Simulation summary

## SmNi2As2 (P4/nmm)
r²SCAN results
enthalpy of formation: -0.9 eV/atom

## Al7Cu2Co (P4/mnc, no. 128)
r²SCAN results
enthalpy of formation: -0.3 eV/atom

## Zn2HgTe3 (Cc, no. 9)
r2SCAN+rVV10 results
enthalpy of formation: -0.4 eV/atom

## ZnSr2P2 (Cmc2_1, no. 36)
r2SCAN+rVV10 results
enthalpy of formation: -1.1 eV/atom